Calculated properties

polar orthorhombic Hf₀.₅Zr₀.₅O₂(001) thin film (space group Pca2_1) with silicon-terminated CoSi₂(001) top and bottom electrodes shorted together, 8 cation planes thick, ordered alloy, fluorite-type CoSi2 strained to fit the film, abrupt single-domain model, polarization counted from cubic fluorite, with 1/2 O added and 1/2 H added for each outermost cation at its top interface, polarized toward the top interface, at the interface that the polarization points toward; r2SCAN+rVV10 (remark: not checked against measurements; the electrode is strained by up to 5.1%; an electrode reconstructed); areal density of Hf(film)–Si(electrode) contacts: 15.1 per nm²; d_min(Hf_film–Si_electrode): 3.26 Å; mean interfacial bond length between film Hf and electrode Si: 3.32 Å; areal density of Zr(film)–Si(electrode) contacts: 15.1 per nm²; d_min(Zr_film–Si_electrode): 3.29 Å; mean interfacial bond length between film Zr and electrode Si: 3.30 Å